Relaxed structures from a DFT study of SiH2Cl adsorbed on Si-terminated NiSi2(111) precovered with 15.6 Si per nm²

They can include metastable forms and reference structures, such as a clean host or a free molecule. Learned potentials proposed many of the starting structures, and made any amorphous part.

A slab (ClH2Ni36Si91), relaxed in rev-vdW-DF2 with the first 54 atoms held:
130
Lattice="11.5344 0 0 -5.7672 9.9891 0 0 0 30" pbc="T T F"
Si 0 2.22 6
Si 3.845 2.22 6
Si 7.69 2.22 6
Si -1.922 5.55 6
Si 1.922 5.55 6
Si 5.767 5.55 6
Si -3.845 8.879 6
Si 0 8.879 6
Si 3.845 8.879 6
Ni 1.922 1.11 6.785
Ni 5.767 1.11 6.785
Ni 9.612 1.11 6.785
Ni 0 4.44 6.785
Ni 3.845 4.44 6.785
Ni 7.69 4.44 6.785
Ni -1.922 7.769 6.785
Ni 1.922 7.769 6.785
Ni 5.767 7.769 6.785
Si 0 0 7.57
Si 3.845 0 7.57
Si 7.69 0 7.57
Si -1.922 3.33 7.57
Si 1.922 3.33 7.57
Si 5.767 3.33 7.57
Si -3.845 6.659 7.57
Si 0 6.659 7.57
Si 3.845 6.659 7.57
Si 1.922 1.11 9.139
Si 5.767 1.11 9.139
Si 9.612 1.11 9.139
Si 0 4.44 9.139
Si 3.845 4.44 9.139
Si 7.69 4.44 9.139
Si -1.922 7.769 9.139
Si 1.922 7.769 9.139
Si 5.767 7.769 9.139
Ni 0 0 9.924
Ni 3.845 0 9.924
Ni 7.69 0 9.924
Ni -1.922 3.33 9.924
Ni 1.922 3.33 9.924
Ni 5.767 3.33 9.924
Ni -3.845 6.659 9.924
Ni 0 6.659 9.924
Ni 3.845 6.659 9.924
Si 0 2.22 10.709
Si 3.845 2.22 10.709
Si 7.69 2.22 10.709
Si -1.922 5.55 10.709
Si 1.922 5.55 10.709
Si 5.767 5.55 10.709
Si -3.845 8.879 10.709
Si 0 8.879 10.709
Si 3.845 8.879 10.709
Si -1.912 3.322 12.26
Si 1.946 3.326 12.279
Si 5.805 3.323 12.262
Si -3.821 6.627 12.262
Si 0.023 6.645 12.287
Si 3.869 6.644 12.287
Si -5.754 9.968 12.279
Si -1.893 9.97 12.282
Si 1.945 9.973 12.286
Ni -0.007 2.221 13.05
Ni 3.899 2.227 13.057
Ni 7.713 2.218 13.058
Ni -1.912 5.527 13.06
Ni 1.948 5.531 13.095
Ni 5.804 5.526 13.062
Ni -3.826 8.827 13.058
Ni 0.017 8.867 13.098
Ni 3.872 8.863 13.095
Si 1.943 1.096 13.655
Si 5.815 1.103 13.868
Si 9.614 1.101 13.863
Si 0.007 4.438 13.864
Si 3.889 4.441 13.876
Si 7.716 4.421 13.898
Si -1.895 7.729 13.869
Si 5.786 7.727 13.876
Si 1.945 7.754 13.896
Si 0 2.217 15.393
Si 3.924 2.221 15.402
Si 7.728 2.211 15.413
Si -1.901 5.515 15.417
Si 5.822 5.515 15.42
Si -3.809 8.805 15.404
Si 1.961 5.515 15.46
Si 0.028 8.859 15.46
Si 3.892 8.857 15.459
Ni 1.967 1.082 15.88
Ni 5.834 1.1 16.243
Ni 9.624 1.095 16.236
Ni 0.015 4.431 16.238
Ni -1.884 7.711 16.244
Ni 3.914 4.431 16.255
Ni 7.733 4.407 16.288
Ni 1.961 7.744 16.266
Ni 5.807 7.708 16.254
Si 0.136 0.028 16.759
Si 3.794 0.026 16.765
Si 1.963 3.193 16.764
Si -1.875 3.297 17.02
Si 5.805 3.299 17.029
Si -3.803 6.633 17.029
Si 0.042 6.636 17.014
Si 3.878 6.637 17.022
Si 1.961 9.96 17.014
Si 5.863 1.149 18.693
Si 9.528 1.151 18.688
Si 7.698 4.426 18.696
Si -0.084 4.489 18.687
Si 3.948 4.484 18.705
Si -1.913 7.663 18.694
Si 5.779 7.658 18.707
Si 1.929 7.763 18.686
Si 0.049 0.015 19.09
Si 3.818 0.013 19.102
Si 1.932 3.288 19.098
Si 5.818 3.335 19.711
Si 9.592 3.337 19.693
Si 7.707 6.603 19.7
Si 0.015 6.653 19.698
Si 3.853 6.654 19.717
Si 1.934 9.974 19.699
Si 1.929 1.111 20.012
Si 1.919 0.999 22.353
Cl -3.915 8.967 22.843
H 3.16 1.581 22.943
H 0.714 1.655 22.937

A slab (ClH2Ni36Si91), relaxed in rev-vdW-DF2 with the first 54 atoms held:
130
Lattice="11.5344 0 0 -5.7672 9.9891 0 0 0 30" pbc="T T F"
Si 0 2.22 6
Si 3.845 2.22 6
Si 7.69 2.22 6
Si -1.922 5.55 6
Si 1.922 5.55 6
Si 5.767 5.55 6
Si -3.845 8.879 6
Si 0 8.879 6
Si 3.845 8.879 6
Ni 1.922 1.11 6.785
Ni 5.767 1.11 6.785
Ni 9.612 1.11 6.785
Ni 0 4.44 6.785
Ni 3.845 4.44 6.785
Ni 7.69 4.44 6.785
Ni -1.922 7.769 6.785
Ni 1.922 7.769 6.785
Ni 5.767 7.769 6.785
Si 0 0 7.57
Si 3.845 0 7.57
Si 7.69 0 7.57
Si -1.922 3.33 7.57
Si 1.922 3.33 7.57
Si 5.767 3.33 7.57
Si -3.845 6.659 7.57
Si 0 6.659 7.57
Si 3.845 6.659 7.57
Si 1.922 1.11 9.139
Si 5.767 1.11 9.139
Si 9.612 1.11 9.139
Si 0 4.44 9.139
Si 3.845 4.44 9.139
Si 7.69 4.44 9.139
Si -1.922 7.769 9.139
Si 1.922 7.769 9.139
Si 5.767 7.769 9.139
Ni 0 0 9.924
Ni 3.845 0 9.924
Ni 7.69 0 9.924
Ni -1.922 3.33 9.924
Ni 1.922 3.33 9.924
Ni 5.767 3.33 9.924
Ni -3.845 6.659 9.924
Ni 0 6.659 9.924
Ni 3.845 6.659 9.924
Si 0 2.22 10.709
Si 3.845 2.22 10.709
Si 7.69 2.22 10.709
Si -1.922 5.55 10.709
Si 1.922 5.55 10.709
Si 5.767 5.55 10.709
Si -3.845 8.879 10.709
Si 0 8.879 10.709
Si 3.845 8.879 10.709
Si -1.897 3.298 12.262
Si 1.947 3.315 12.287
Si 5.793 3.314 12.287
Si -3.83 6.639 12.279
Si 0.032 6.641 12.281
Si 3.869 6.644 12.286
Si -5.755 9.982 12.26
Si -1.898 9.986 12.279
Si 1.962 9.983 12.262
Ni -3.85 8.882 13.05
Ni 0.012 2.198 13.06
Ni 3.873 2.202 13.095
Ni 7.729 2.197 13.061
Ni -1.901 5.498 13.058
Ni 1.942 5.538 13.097
Ni 5.796 5.533 13.094
Ni 0.056 8.886 13.057
Ni 3.87 8.878 13.058
Si -1.9 7.756 13.655
Si 1.931 1.109 13.864
Si 5.813 1.112 13.875
Si 9.64 1.092 13.898
Si 0.03 4.399 13.869
Si 3.87 4.424 13.895
Si 7.71 4.397 13.875
Si 1.972 7.763 13.868
Si 5.771 7.761 13.863
Si 0.025 2.186 15.416
Si 7.748 2.185 15.419
Si -1.883 5.477 15.404
Si -3.841 8.877 15.394
Si 0.083 8.88 15.402
Si 3.886 8.87 15.413
Si 3.888 2.185 15.459
Si 1.955 5.53 15.459
Si 5.818 5.527 15.458
Ni -1.875 7.743 15.88
Ni 1.942 1.102 16.236
Ni 0.043 4.382 16.244
Ni 1.993 7.759 16.243
Ni 5.783 7.754 16.235
Ni 5.841 1.101 16.253
Ni 9.66 1.078 16.287
Ni 3.889 4.413 16.264
Ni 7.734 4.378 16.254
Si -3.706 6.687 16.759
Si -0.047 6.686 16.765
Si -1.878 9.854 16.764
Si -1.876 3.304 17.028
Si 1.969 3.307 17.014
Si 5.805 3.307 17.022
Si 3.887 6.629 17.013
Si -5.715 9.957 17.02
Si 1.964 9.958 17.027
Si 9.625 1.097 18.695
Si 1.842 1.161 18.688
Si 5.873 1.157 18.704
Si 0.014 4.334 18.695
Si 7.704 4.331 18.706
Si 3.855 4.435 18.685
Si 2.023 7.81 18.693
Si 5.687 7.812 18.688
Si -3.791 6.677 19.089
Si -0.022 6.673 19.102
Si -1.91 9.948 19.098
Si 7.743 0.008 19.707
Si 11.519 0.009 19.692
Si 1.942 3.325 19.7
Si 5.778 3.326 19.717
Si 9.632 3.275 19.697
Si 3.861 6.647 19.699
Si -1.91 7.772 20.011
Si -1.919 7.654 22.351
Cl -1.944 5.632 22.84
H -3.138 8.287 22.932
H -0.693 8.26 22.944
